ScInAlN3 (space group I4mm, #107) by GGA-PBEsol -> hole eff. mass (directional harmonic avg.) 0.591 m_e
cubic BaZrO3 (space group Pm-3m) by r2SCAN meta-GGA -> ΔH_f -3.6 eV/atom [measured: formation enthalpy -1769 kJ/mol, or -3.6669 eV/atom (cubic, 298 K)]
Fe3CoPdAu (space group Amm2, #38) by EAM (force field) -> isotropic shear modulus μ (Hill approximation) 47.10 GPa, Young's modulus (Voigt–Reuss–Hill average) 128.4 GPa
Au3SbS3 (space group R3c, #161) by PET-OMat-S+D3(BJ) (machine-learned potential) -> isotropic shear modulus μ (Hill approximation) 17.13 GPa, Young's modulus (Voigt–Reuss–Hill average) 45.98 GPa, c11 64.63 GPa, c12 30.34 GPa, c13 46.37 GPa, c33 68.84 GPa
GeSiO4 (space group I-4) by GGA-PBEsol -> c33 63.25 GPa, c44 21.26 GPa, ν (Hill average) 0.158, speed of sound (longitudinal, polycrystalline) 4.392 km s⁻¹, v_t (polycrystal) 2.800 km s⁻¹, elastic Debye temperature θ_D 367.7 K
scandium orthoaluminate (space group R3c, #161) by LAK (remark: doubtful) -> m_e* 3.71 m_e
In2Mn2O7 (space group Fd-3m), spins ferromagnetic by HSE06 hybrid DFT (remark: doubtful: the step to a band edge, which was taken from another method's bands, may not hold here) -> calculated energy gap 2.4 eV
ZrTiO4 (space group Pnc2) by r2SCAN meta-GGA -> atomic volume 11 Å3/atom
MgZnO2 (space group R3m), -0.8% biaxial strain in the (0001) plane by rigid-ion Morse (force field) -> atomic volume 12 Å3/atom
ordered W0.5Mo0.5Se2 (space group P-6m2, #187), at 4 GPa by rev-vdW-DF2 -> atomic volume 19 Å3/atom
face-centered cubic niobium metal by LAK -> D(E) averaged from about 0.2 eV below to about 0.2 eV above E_F 1.329 states/eV per atom, Fermi velocity averaged over the Fermi surface 5.023 10⁵ m/s
ordered Al0.25Ga0.75N (space group Cm, #8) by DFT-LDA -> atomic volume 11 Å3/atom